[DFT-HSE06] Mn2RuC6P6 in P-31m (remark: not the ground state; without LO-TO splitting): highest phonon wavenumber at q = 0 (without LO–TO splitting) = 1336 cm-1
[GFN1-xTB (tight binding)] white tin (Sn), +1% uniaxial strain along [100] (remark: doubtful; without LO-TO splitting): highest phonon wavenumber at q = 0 (without LO–TO splitting) = 253 cm-1; vs observed: Sn (β-Sn, I41/amd): highest zone-centre phonon 126.6 cm⁻¹ (Γ5 mode, zero-pressure value of fit to pressure data, Raman spectroscopy)
[HISS] ScNaO2 in I-42d, No. 122 (remark: without LO-TO splitting): highest phonon wavenumber at q = 0 (without LO–TO splitting) = 708 cm-1
[DFT-r2SCAN] LuNaO2 in P6_3/mmc, No. 194, -1% uniaxial strain along [1-100] (remark: without LO-TO splitting): highest phonon wavenumber at q = 0 (without LO–TO splitting) = 523 cm-1
[optPBE-vdW] Zn3Mg2Ca in P4/mmm, No. 123 (remark: without LO-TO splitting): highest phonon wavenumber at q = 0 (without LO–TO splitting) = 224 cm-1
[DFT-PBEsol] Al2PAs in Pmc2_1, No. 26, +1% uniaxial strain along [100] (remark: without LO-TO splitting): highest phonon wavenumber at q = 0 (without LO–TO splitting) = 421 cm-1
[DFT-PBEsol] HP-Bi2O3 in P31c, No. 159, +1.6% biaxial strain in the (10-10) plane, other dimensions held (remark: without LO-TO splitting): highest phonon wavenumber at q = 0 (without LO–TO splitting) = 541 cm-1
[DFT-r2SCAN] GaAlIn2P3As in Cm, No. 8, +1% biaxial strain in the (010) plane (remark: without LO-TO splitting): highest phonon wavenumber at q = 0 (without LO–TO splitting) = 394 cm-1
[DFT-r2SCAN] YNbO4 in P2/c, -2.4% uniaxial strain along [100] (remark: without LO-TO splitting): highest phonon wavenumber at q = 0 (without LO–TO splitting) = 815 cm-1; vs observed: unstrained YNbO4 (M fergusonite (monoclinic), C2/c): highest zone-centre phonon 815 cm⁻¹ (powder, Raman-active modes only, Raman spectroscopy)
[DFT-r2SCAN] AgRbI2O6 in Pm, No. 6, on the lattice of RbKI2O6 (remark: without LO-TO splitting): highest phonon wavenumber at q = 0 (without LO–TO splitting) = 797 cm-1
[DFT-PBEsol] Be2Li2PSb in P4mm, No. 99, on the lattice of Li2Be2PAs (remark: without LO-TO splitting): highest phonon wavenumber at q = 0 (without LO–TO splitting) = 596 cm-1
[PET-MAD-S 1.6 (machine-learned potential)] Sn2RhRuBa2 in P-4m2, No. 115, on the lattice of Ba2RuRhGe2 (remark: without LO-TO splitting): highest phonon wavenumber at q = 0 (without LO–TO splitting) = 232 cm-1
[DFT-r2SCAN] CuNiRuTa in Pmmm, No. 47, -1.6% biaxial strain in the (001) plane (remark: without LO-TO splitting): highest phonon wavenumber at q = 0 (without LO–TO splitting) = 263 cm-1
[PET-MAD-S 1.6 (machine-learned potential)] Bi2RaO6 in P-31m, No. 162 (remark: without LO-TO splitting): highest phonon wavenumber at q = 0 (without LO–TO splitting) = 554 cm-1
[EAM (force field)] NiCoZr2 in P2_1/m, No. 11, -0.5% biaxial strain in the (001) plane (remark: doubtful: it relaxed to a cell whose proportions differ from the given one's by over 8%; without LO-TO splitting): highest phonon wavenumber at q = 0 (without LO–TO splitting) = 280 cm-1
[rev-vdW-DF2] SnCl4 in P-43m, No. 215 (remark: without LO-TO splitting): highest phonon wavenumber at q = 0 (without LO–TO splitting) = 360 cm-1